Simulation summary

[HSE06 on r²SCAN geometries] amorphous phase of InGaZnO4 (270 K/ps quench), O atom (bonded to 1 In, 1 Ga and 1 Zn; 3.63 Å from the defect) at interstitial H (charge -1; as a hydroxyl; nearest metals Zn at 2.5 Å, Ga at 2.8 Å, In at 2.9 Å, Zn at 3.0 Å and Ga at 3.1 Å) (remark: such values missed their lab check; a learned potential made the glass; metals trap two of the electrons, and in HSE06 such forms are almost never as stable as charge +1; includes a lasting rearrangement of the glass): ¹⁷O quadrupole coupling C_Q (eQV_zz/h) = 5.08 MHz